DFT results

LDA predicts that Si-site P in carborundum (SiC) (space group R-3m) (substitution level 1/14) has a substitution energy of 0.69 eV.
PBE gives a (0 1 0)-oriented BaGeScSi surface (space group Amm2) (4.3 Å thin film) a γ_surf of 1.01 J m⁻².
HSE06 gives a neutral Mo antisite on the W site in Cl2MoP2W (space group P3m1) (+2.25% biaxial strain in the (0001) plane, 24-atom supercell) a theoretical widest gap in the density of states around EF of 0.941 eV and a theoretical HOMO-LUMO gap of 0.941 eV.
PBE predicts that C-site H in CSi7 (space group R3m) (substitution level 1/4) (remark: doubtful: the average over energy may be far from the value at the Fermi level itself, and can even change the other way) has a N(E) within ~0.4 eV of EF of 0.079 states/eV per atom.